Crystal, Case, Theory, Remark, Number of delocalised holes introduced per dopant
Ge (Fd-3m) with Ga on 1.85% of the Ge sites (8.1×10²⁰ cm⁻³), "periodic array of neutral dopants, at the undoped r2SCAN lattice, no spin-orbit coupling, conduction band edge taken at L", LAK on r²SCAN geometries, not checked against measurements, 1
GaAs (space group F-43m) doped with Be to 1.4×10²¹ cm⁻³ (6.25% substitution of Ga), "neutral dopants in a periodic supercell, undoped r2SCAN lattice parameters, without SOC", LAK on r²SCAN geometries, not checked against measurements, 1
F-43m SiGe host with indium incorporated at 1.56% of the silicon lattice positions (3.7×10²⁰ cm⁻³), "long-range-ordered alloy, regularly spaced neutral dopants, constrained to the pristine r2SCAN cell, no SO coupling", LAK on r²SCAN geometries, not checked against measurements, 1
F-43m GaAs host with zinc incorporated at 3.12% of the gallium lattice positions (6.9×10²⁰ cm⁻³), "neutral dopants in a periodic supercell, undoped r2SCAN lattice parameters, without SOC", r²SCAN, not checked against measurements, 1